First-principles data

crystal  space group  method  result
PtZnSn intermetallic  F-43m, cubic  r²SCAN+rVV10  share of sunlight that a flat surface absorbs 22 %; ratio of the second-greatest to the greatest of the three principal plasma energies 1
LiMgGa intermetallic  P-62m, hexagonal  r²SCAN  share of sunlight that a flat surface absorbs 31 %; plasmonic quality −ε1/ε2 at 250 nm 2.03; reflectance at 250 nm 73 %; transmittance of daylight through a film 10 nm thick 18 %
PtCu3Al8  Pm-3m  r²SCAN  share of sunlight that a flat surface absorbs 27 %; plasmonic quality −ε1/ε2 at 532 nm 0.00; reflectance at 532 nm 29 %; transmittance of daylight through a film 10 nm thick 54 %; contrast of the reflectance between polarisations at 532 nm 0 points
Sc3Mg5Cu5Sn8 intermetallic  R3m, rhombohedral  r²SCAN  share of sunlight that a flat surface absorbs 45 %; plasmonic quality −ε1/ε2 at 555 nm 0.00; reflectance at 555 nm 49 %; transmittance of daylight through a film 10 nm thick 26 %; contrast of the reflectance between polarisations at 555 nm 7 points; ratio of the second-greatest to the greatest of the three principal plasma energies 1
PdPo  P63/mmc  r²SCAN  share of sunlight that a flat surface absorbs 26 %; plasmonic quality −ε1/ε2 at 633 nm 1.00; reflectance at 633 nm 73 %; transmittance of daylight through a film 10 nm thick 31 %
NaCu2S2 (sodium copper sulfide)  P-3m1, trigonal  r²SCAN+rVV10  share of sunlight that a flat surface absorbs 59 %; plasmonic quality −ε1/ε2 at 633 nm 0.00; reflectance at 633 nm 7 %
beta-Nb2C  P-31m  r²SCAN  share of sunlight that a flat surface absorbs 45 %; plasmonic quality −ε1/ε2 at 633 nm 0.00; reflectance at 633 nm 54 %; contrast of the reflectance between polarisations at 633 nm 3 points; ratio of the second-greatest to the greatest of the three principal plasma energies 0.84
PbPo6Te2  R-3, rhombohedral  r²SCAN  share of sunlight that a flat surface absorbs 8 %; plasmonic quality −ε1/ε2 at 350 nm 4.84; reflectance at 350 nm 87 %; transmittance of daylight through a film 10 nm thick 28 %; contrast of the reflectance between polarisations at 350 nm 3 points; ratio of the second-greatest to the greatest of the three principal plasma energies 0.86
MgPdGa  P63/mmc  r²SCAN  share of sunlight that a flat surface absorbs 24 %; plasmonic quality −ε1/ε2 at 633 nm 1.70; reflectance at 633 nm 80 %; transmittance of daylight through a film 10 nm thick 46 %
ThSn4Sb5 (thorium tin antimonide)  R-3m, rhombohedral  r²SCAN  share of sunlight that a flat surface absorbs 28 %; plasmonic quality −ε1/ε2 at 633 nm 0.34; reflectance at 633 nm 70 %; transmittance of daylight through a film 10 nm thick 10 %
BaHg2CdZn  P4/nmm  r²SCAN  share of sunlight that a flat surface absorbs 37 %; plasmonic quality −ε1/ε2 at 532 nm 0.38; reflectance at 532 nm 59 %; transmittance of daylight through a film 10 nm thick 27 %
Pd4Al3Si (palladium aluminum silicide)  R3, rhombohedral  r²SCAN  share of sunlight that a flat surface absorbs 47 %; plasmonic quality −ε1/ε2 at 633 nm 0.00; reflectance at 633 nm 50 %; transmittance of daylight through a film 10 nm thick 22 %; contrast of the reflectance between polarisations at 633 nm 3 points
YGeI  P-3m1, trigonal  r²SCAN+rVV10  share of sunlight that a flat surface absorbs 52 %; plasmonic quality −ε1/ε2 at 633 nm 0.00; reflectance at 633 nm 45 %
ZrSiS  P4/nmm, tetragonal  r²SCAN+rVV10  share of sunlight that a flat surface absorbs 54 %; plasmonic quality −ε1/ε2 at 633 nm 0.00; reflectance at 633 nm 44 %; transmittance of daylight through a film 10 nm thick 29 %; contrast of the reflectance between polarisations at 633 nm 2 points
CaIn2 intermetallic  P63/mmc, hexagonal  r²SCAN  share of sunlight that a flat surface absorbs 41 %; plasmonic quality −ε1/ε2 at 555 nm 0.00; reflectance at 555 nm 69 %; transmittance of daylight through a film 10 nm thick 10 %; contrast of the reflectance between polarisations at 555 nm 9 points
MgRhH  P4/mmm  r²SCAN+rVV10  share of sunlight that a flat surface absorbs 40 %; plasmonic quality −ε1/ε2 at 1064 nm 0.30; reflectance at 1064 nm 65 %; transmittance of daylight through a film 10 nm thick 32 %; contrast of the reflectance between polarisations at 1064 nm 2 points
Heusler Cu2ZrAl  Fm-3m  r²SCAN  share of sunlight that a flat surface absorbs 49 %; plasmonic quality −ε1/ε2 at 250 nm 0.00; reflectance at 250 nm 45 %; transmittance of daylight through a film 10 nm thick 34 %; contrast of the reflectance between polarisations at 250 nm 0 points; ratio of the second-greatest to the greatest of the three principal plasma energies 1
rock-salt NbC  Fm-3m  r²SCAN  share of sunlight that a flat surface absorbs 38 %; plasmonic quality −ε1/ε2 at 633 nm 0.20; reflectance at 633 nm 47 %; contrast of the reflectance between polarisations at 633 nm 0 points; ratio of the second-greatest to the greatest of the three principal plasma energies 1
HfBe2 intermetallic  P6/mmm, hexagonal  r²SCAN  share of sunlight that a flat surface absorbs 40 %; plasmonic quality −ε1/ε2 at 800 nm 0.58; reflectance at 800 nm 70 %; transmittance of daylight through a film 10 nm thick 39 %
BaSrTl6  P4/mmm  r²SCAN  share of sunlight that a flat surface absorbs 18 %; plasmonic quality −ε1/ε2 at 633 nm 2.16; reflectance at 633 nm 83 %; transmittance of daylight through a film 10 nm thick 41 %; contrast of the reflectance between polarisations at 633 nm 0 points
Ba2IrSiC6  P-6m2  r²SCAN  share of sunlight that a flat surface absorbs 47 %; plasmonic quality −ε1/ε2 at 633 nm 1.04; reflectance at 633 nm 56 %; transmittance of daylight through a film 10 nm thick 59 %; contrast of the reflectance between polarisations at 633 nm 58 points
PtSi2 (platinum silicide)  Fm-3m, cubic  r²SCAN  share of sunlight that a flat surface absorbs 49 %; plasmonic quality −ε1/ε2 at 633 nm 0.00; reflectance at 633 nm 30 %; transmittance of daylight through a film 10 nm thick 44 %; contrast of the reflectance between polarisations at 633 nm 0 points; ratio of the second-greatest to the greatest of the three principal plasma energies 1